When an In atom (bonded to 6 O; 3.33 Å from the defect) at interstitial H (charge -1; as H on metal; nearest metals Ga at 1.6 Å, In at 2.8 Å, In at 3.1 Å, In at 3.3 Å and Ga at 3.3 Å) in amorphous In-Ga-Zn oxide (In:Ga:Zn = 4:1:1) is calculated with LAK on r2SCAN geometries (remark: such values missed their lab check, which had only other elements; a learned potential made the glass; usually not the lowest form at this charge), the QCC C_Q for In-115 is 202 MHz. We ran r2SCAN meta-GGA on an In atom (bonded to 6 O; 3.96 Å from the defect) at interstitial H (charge +1; as a hydroxyl; nearest metals Ga at 2.5 Å, Zn at 2.5 Å, Zn at 2.6 Å, In at 2.8 Å and Ga at 3.0 Å) in amorphous In-Ga-Zn oxide (In:Ga:Zn = 1:2:1) (remark: such values missed their lab check, which had only other elements; a learned potential made the glass) and found that its QCC C_Q for In-115 is 184 MHz and its asymmetry parameter η of the electric field gradient tensor is 0.85. We ran r2SCAN meta-GGA on an In atom (with a share of the trapped electrons; neighbours O at 2.12, 2.15, 2.23 and 2.42 Å; nearest metal In at 2.95 Å; 1.82 Å from the defect) at an O vacancy with one H 3.4 Å away (charge -1; as H on metal; the missing O was bonded to 2 In, 1 Ga and 1 Zn; the metals nearest to the vacant site are In at 1.5 Å, In at 1.8 Å, In at 2.6 Å, In at 2.8 Å and Ga at 3.4 Å) in In-Ga-Zn oxide (amorphous, 2:3:1 metal atomic ratio) (remark: such values missed their lab check, which had only other elements; a learned potential made the glass; metals trap two of the electrons, and in HSE06 such forms are almost never as stable as charge +1) and found that its QCC C_Q for In-115 is 237 MHz and its asymmetry parameter η of the electric field gradient tensor is 0.60. When an In atom (bonded to 4 O and 1 H; to 4 O without the defect; 1.85 Å from the defect) at an O vacancy with one H 2.4 Å away (charge -1; as H on metal; the missing O was bonded to 2 Ga and 1 Zn; the metals nearest to the vacant site are Zn at 1.4 Å, Ga at 1.4 Å, Ga at 2.0 Å, Zn at 3.4 Å and Zn at 3.7 Å) in InGaZnO4 (amorphous, quench rate = 3 K/ps) is calculated with LAK on r2SCAN geometries (remark: such values missed their lab check, which had only other elements; a learned potential made the glass; it may ionize in a larger cell; metals trap two of the electrons, and in HSE06 such forms are almost never as stable as charge +1), the QCC C_Q for In-115 is 302 MHz.